Simulation summary

Task: estimate the GGA-PBE result for Y₃BiO₄Se₂ (Amm2, #38).
Answer: electron effective mass m* 0.92 mₑ

Task: estimate the LDA result for ZnGeSn2O6 (R3).
Answer: electron effective mass m* 1.46 mₑ

Q: What does PBE+U give for Na₃AgO₂ (R-3c, #167)?
A: The electron effective mass m* is 0.68 mₑ.

Task: estimate the LDA result for a 2D form of FeC₂N₂Te₂ (C2/m, #12) (2-layer-thick film) (remark: doubtful).
Answer: electron effective mass m* 0.60 mₑ

Q: What does r²SCAN give for Al₅InP₂As₃Sb (P1, #1) (remark: doubtful)?
A: The electron effective mass m* is 0.46 mₑ.

Task: estimate the GGA-PBE result for Al₃In₃WO₁₂ (R3, #146).
Answer: electron effective mass m* 0.34 mₑ

Task: estimate the LDA result for ordered W₀.₅Mo₀.₅Se₂ (Pmma, #51).
Answer: electron effective mass m* 0.59 mₑ

Task: estimate the GGA-PBE result for Ti₃Pt₃Ge₂Si (P3m1, #156).
Answer: electron effective mass m* 0.56 mₑ

Task: estimate the GGA-PBEsol result for KAgBr₂ (P-3m1, #164).
Answer: electron effective mass m* 0.29 mₑ

Task: estimate the LDA (VWN) result for SnSSe (P3m1).
Answer: electron effective mass m* 0.29 mₑ

Q: What does GLLB-SC give for a 2D form of hexagonal molybdenum ditelluride (1L)?
A: The electron effective mass m* is 0.51 mₑ.

Task: estimate the rev-vdW-DF2 result for a 2D form of In₂SbCl (P-6m2, #187) (1L).
Answer: electron effective mass m* 0.24 mₑ

Task: estimate the GGA-PBEsol result for Pb₂SeSO₆ (Pm, #6).
Answer: electron effective mass m* 0.56 mₑ

Task: estimate the LDA result for Sb₂SeSTe (Pm, #6) (remark: doubtful: the gap is so narrow that the bands may be inverted).
Answer: electron effective mass m* 0.14 mₑ

Task: estimate the LDA result for CsRbMg2Cl6 (P-6m2).
Answer: electron effective mass m* 0.37 mₑ

Q: What does GGA-PBEsol give for Al₃Sc₄N₇ (C2/m, #12) (remark: doubtful)?
A: The electron effective mass m* is 0.34 mₑ.